At the HSE06 level, an In vacancy near the interface of Al2O3 on In-terminated InP(001) (3.5 Å into the InP from interface 1, the upper cation-terminated (001) face of InP against Al2O3, at a site bonded to 4 P) (remark: one site in one model; one charge is only metastable; includes a wider rearrangement of the stack; this method missed its lab check; includes rebonding) shows a vertical level above valence band of InP (charge -2 to -1) of 0.35 eV, a relaxation energy after the vertical transition (charge -2 to -1) of 1.45 eV and a mass-weighted displacement ΔQ between the charge states (-1/-2) of 23.0 amu^½ Å.